Calculated properties

Within r²SCAN, the (001) surface of NaVF4 (#14) (3.7 Å thick film) is found to have a net magnetization of 0.33 μ_B/atom. The (110) surface of CrPd8 (#139) (11.6 Å thick film) was studied in r²SCAN+rVV10 (remark: not the ground state), where its net magnetization equals 0.29 μ_B/atom. The (110) surface of Co3Ga2 (#123) (4.0 Å thick film) was studied in HSE03 (remark: doubtful: the cells may be in different spin or electronic states, so their differences needn't come from the stated change), where its net magnetization equals 1.05 μ_B/atom. The (10-10) surface of Sn2NiF6 (#147) (15.2 Å thick film) was studied in GGA-PBEsol, where its net magnetization equals 0.22 μ_B/atom. CoNi2 (Immm) was studied in PBEsol+SOC, where its net magnetization equals 0.97 μ_B/atom. Within HSE, the (0001) surface of MnFe4 (#166) (4.0 Å thick film) is found to have a net magnetization of 3.16 μ_B/atom. The (11-20) surface of Tl2CrF6 (P-3m1) (8.7 Å film) was studied in GGA-PBEsol, where its net magnetization equals 0.22 μ_B/atom. Within r²SCAN, the (100) surface of Cd4MnS4Se (#82) (4.6 Å thick film) is found to have a net magnetization of 0.50 μ_B/atom.